First-principles data

Crystal & Case & Functional & Remark & Result \\
\hline
Pt_N defect in a freestanding h-BN monolayer & - & DFT-HSE06 & the conduction band edge is a weakly bound state; such values missed their lab check & charge-state transition level (1+/0) under the CBM 3.60 eV; charge-state transition level (0/1-) under the CBM 0.64 eV \\
O$_2$ interstitial in amorphous In-Ga oxide with a cation ratio of In:Ga = 3:1 & at a site beside a void where it rests at charge 0 as a triplet O2 molecule, with O bonded to In at 2.57 Å, and O bonded to In at 2.47 Å & HISS & a learned potential made the glass; not checked against measurements, and a related check on crystals missed; one site in one model & charge-state transition level (0/2-) under the CBM 1.13 eV; charge-state transition level (0/1-) under the CBM 1.30 eV; charge-state transition level (1-/2-) under the CBM 0.95 eV \\
interstitial O in amorphous In-Ga-Zn oxide (In:Ga:Zn = 1:1:2) & at a site where it rests at charge 0 as a peroxide ion, with O bonded to Ga at 1.93 Å, In at 2.19 Å, and O bonded to In at 2.07 Å, Zn at 2.20 Å & DFT-HSE06 & a learned potential made the glass; not checked against measurements, and a related check on crystals missed; a single hole may be bound too weakly; one site in one model & charge-state transition level (0/1-) under the CBM 0.69 eV; charge-state transition level (1-/2-) under the CBM 1.18 eV; charge-state transition level (0/1-) referenced to the VBM 1.82 eV; charge-state transition level (1-/2-) referenced to the VBM 1.33 eV \\
peroxide state of self-trapped holes (charge +2) in amorphous In-Ga oxide with cation ratio In:Ga = 1:2 & on atoms within a few Å of an O site at the top of the valence band, originally bonded to Ga at 1.87 Å, In at 2.02 Å, In at 2.05 Å & DFT-r2SCAN & a learned potential made the glass; not checked against measurements, and a related check on crystals missed; one site in one model & charge-state transition level (2+/0) under the CBM 1.32 eV; charge-state transition level (2+/0) referenced to the VBM 0.40 eV \\
O$_2$ interstitial in amorphous In-Zn oxide with a cation ratio of In:Zn = 1:1 & at a site beside a void where it rests at charge 0 as a triplet O2 molecule, with O bonded to no metal, and O bonded to no metal & DFT-HSE06 & a learned potential made the glass; not checked against measurements, and a related check on crystals missed; one site in one model & charge-state transition level (0/2-) under the CBM 0.06 eV; charge-state transition level (0/1-) under the CBM -0.06 eV; charge-state transition level (1-/2-) under the CBM 0.18 eV \\
interstitial oxygen in amorphous indium zinc oxide (In:Zn = 5:1) & at a site where it rests at charge 0 as a peroxide ion, with O bonded to Zn at 1.98 Å, Zn at 2.05 Å, In at 2.22 Å, and O bonded to Zn at 2.01 Å, In at 2.42 Å, In at 2.44 Å & DD-PBE0 & a learned potential made the glass; not checked against measurements, and a related check on crystals missed; a single hole may be bound too weakly; one site in one model; includes a lasting rearrangement of the glass & charge-state transition level (1-/2-) under the CBM 1.21 eV; charge-state transition level (1-/2-) referenced to the VBM 1.33 eV \\
+2 charged peroxide defect (self-trapped holes) in amorphous indium gallium zinc oxide (In:Ga:Zn = 3:1:1) & on atoms within a few Å of an O site at the top of the valence band, originally bonded to Zn at 1.88 Å, Zn at 1.97 Å, In at 2.09 Å & DFT-HSE06 & a learned potential made the glass; not checked against measurements, and a related check on crystals missed; one site in one model & charge-state transition level (2+/0) under the CBM 1.59 eV; charge-state transition level (2+/0) referenced to the VBM 0.70 eV \\
F_O in amorphous In-Ga-Zn-O (In:Ga:Zn = 1:3:2) & at an O site originally bonded to Ga at 1.89 Å, Zn at 1.99 Å, Zn at 1.99 Å, Zn at 2.00 Å & DFT-r2SCAN & a learned potential made the glass; not checked against measurements; one site in one model; the ion has left its site, so it's more like an interstitial near a neutral vacancy; includes a lasting rearrangement of the glass & charge-state transition level (1+/1-) under the CBM -0.82 eV \\
O interstitial in 10:1:1 (In:Ga:Zn) amorphous In-Ga-Zn oxide & at a site where it rests at charge 0 as a peroxide ion, with O bonded to Zn at 2.10 Å, In at 2.28 Å, and O bonded to In at 2.18 Å, In at 2.19 Å, In at 2.37 Å & DFT-HSE06 & a learned potential made the glass; not checked against measurements, and a related check on crystals missed; a single hole may be bound too weakly; one site in one model; includes a lasting rearrangement of the glass & charge-state transition level (0/1-) under the CBM 0.03 eV; charge-state transition level (1-/2-) under the CBM 0.88 eV; charge-state transition level (0/1-) referenced to the VBM 2.08 eV; charge-state transition level (1-/2-) referenced to the VBM 1.22 eV \\
N_O in amorphous In-Ga-Zn-O (In:Ga:Zn = 2:1:2) & at an O site originally bonded to Zn at 1.93 Å, Zn at 1.93 Å, In at 2.16 Å, In at 2.22 Å & HSE06 (relaxed in HSE06) & a learned potential made the glass; not checked against measurements, and a related check on crystals missed; the RPA puts such levels lower in energy; one site in one model & charge-state transition level (1+/1-) under the CBM 0.97 eV \\
O-site F in amorphous Ga-Zn mixed oxide ([Ga]:[Zn] = 2:1) & at an O site originally bonded to Ga at 1.89 Å, Ga at 1.93 Å, Ga at 1.96 Å & HISS & a learned potential made the glass; not checked against measurements; one site in one model; includes a lasting rearrangement of the glass & charge-state transition level (1+/1-) under the CBM 0.42 eV \\
F_O in a-InGaZnO$_4$ & mean over sites & DFT-r2SCAN & a learned potential made the glass; not checked against measurements; some sites trap no further electrons; some of its traps are shallow in r2SCAN, and may ionise in a larger cell & charge-state transition level (1+/1-) under the CBM -0.96 eV \\